First-principles data

compound; system; functional; remark; result
amorphous In-Ga-Zn-O (In:Ga:Zn = 4:1:1); O atom (of those within 4 Å) whose 1s level changes most at an O vacancy (charge +2); LAK with a full core hole on r2SCAN geometries; "such values missed their lab check; a learned potential made the glass; some sites include a lasting rearrangement of the glass"; "O K-edge centroid scatter (1σ, 31 sites) 0.27 eV; site-averaged O K-edge NEXAFS centroid for the 5 atoms with a first coordination shell of 2 In and 1 Ga (528–548 eV window, 1 eV broadening, calibrated to the experimental peak position of ZnO) 538.34 eV; spectral center of mass of the oxygen K-edge XAS within 528–548 eV, after 1 eV broadening and alignment to the measured ZnO peak, mean over the 4 oxygen sites whose bonded neighbors are 2 indium, 1 gallium and 1 zinc 538.34 eV; O K-edge NEXAFS centroid position (528 to 548 eV, broadened by 1 eV, energy axis calibrated on the experimental ZnO peak, mean of the 5 absorbing sites with a first coordination shell of 3 In) 538.13 eV; O K-edge NEXAFS centroid position (528 to 548 eV, broadened by 1 eV, energy axis calibrated on the experimental ZnO peak, mean of the 6 absorbing sites with a first coordination shell of 4 In) 538.07 eV; spectral center of mass of the oxygen K-edge XAS within 528–548 eV, after 1 eV broadening and alignment to the measured ZnO peak, mean over the 4 oxygen sites whose bonded neighbors are 1 indium, 1 gallium and 1 zinc 538.57 eV"
reaction CoH(PF3)4(g) + 7/6 (CH3)2NNH2(g) → Co(s) + 4 PF3(g) + HCN(g) + 4/3 CH4(g) + 4/3 NH3(g); -; optB88-vdW//rev-vdW-DF2; this method missed its lab check, putting depositions too far uphill; "E_elec(products) − E_elec(reactants) 1.20 eV; ΔG_rxn (200 °C, each gas at 1 bar) -3.33 eV; ΔG_rxn (300 °C, each gas at 1 bar) -4.19 eV; ΔG_rxn (400 °C, each gas at 1 bar) -5.03 eV"
Al(CH3)F2* on Al-terminated Ni2Al3(10-11); -; detailed balance with unit sticking on r2SCAN+rVV10//rev-vdW-DF2; the same calculation in rev-vdW-DF2 missed its lab check on binding energies; "log10(k_des/s⁻¹) at 200 °C -9.3; log10(k_des/s⁻¹) at 300 °C -4.7; log10(k_des/s⁻¹) at 400 °C -1.5"
vacancy-compensated Be-doped Pca2₁ ZrO2, Be on 3.12% of cation sites and vacancies on 1.56% of O sites; epitaxially strained to the (001) plane of the polar phase at -2% biaxial strain, in its own lowest-energy orientation, single Zr31BeO63 SQS; LDA; not checked against measurements; calculated electronic band gap (counting any defect levels) 3.5 eV